{"formula": "BaCa₂MgO", "sg": "P4/mmm", "xc": "WC", "energy of formation [eV per atom]": -1.22}
{"formula": "Zr₂CuAs₄", "sg": "P-4m2", "xc": "DFT (LDA)", "remark": "doubtful: it includes the strain energy of another functional's geometry", "energy of formation [eV per atom]": -0.76}
{"formula": "strontium hexafluorogermanate (SrGeF₆)", "sg": "Fm-3m", "xc": "SevenNet-0 (machine-learned potential)", "energy of formation [eV per atom]": -3.03}
{"formula": "KRbTeSe", "sg": "P3m1", "xc": "hybrid DFT (HSE06)", "energy of formation [eV per atom]": -0.97}
{"formula": "MgCd₂F₆", "sg": "P-31m", "xc": "DFT (PBEsol)", "energy of formation [eV per atom]": -2.55}
{"formula": "HfTiSe₂Te₂", "sg": "P3m1", "xc": "r2SCAN+SOC", "remark": "doubtful: it includes the strain energy of another functional's geometry", "energy of formation [eV per atom]": -1.15}
{"formula": "FrK₂I₂Br", "sg": "Cm", "xc": "DFT (PBEsol)", "energy of formation [eV per atom]": -1.68}
{"formula": "cadmium tin arsenide (CdSnAs₂)", "sg": "P-4m2", "xc": "DFT (LDA)", "remark": "doubtful: it includes the strain energy of another functional's geometry", "energy of formation [eV per atom]": -0.05, "measured": "CdSnAs2 (I-42d): formation enthalpy = -60.7 kJ/mol"}